monoclinic hafnium oxide, Pb_Hf, q = +1, S = 1/2, approximately C1 symmetry by hybrid DFT (HSE06) → total net spin on hafnium atoms -0.04 electrons, total net spin on oxygen atoms 1.04 electrons, total net spin on lead atoms 0.00 electrons
HfZrO4 (Pc), Si on Hf's site next to W on Hf's site, polar orthorhombic phase, Hf and Zr in alternate (001) planes, charge 0, spin 1, about C1 symmetry by DD-PBE0 on HSE06 geometries → total net spin on hafnium atoms 0.03 electrons, total net spin on oxygen atoms 0.42 electrons, total net spin on silicon atoms 0.00 electrons, total net spin on tungsten atoms 1.48 electrons, total net spin on zirconium atoms 0.08 electrons
HfSiO4 (hafnium silicate) (I41/amd, no. 141), (Va_O + La_Hf) complex, 0 charge state, S = 1/2, symmetry close to Cs by PBEsol on HSE06 geometries (remark: this charge is never the stable one) → total net spin on hafnium atoms 0.07 electrons, total net spin on lanthanum atoms 0.08 electrons, total net spin on oxygen atoms 0.33 electrons, total net spin on silicon atoms 0.52 electrons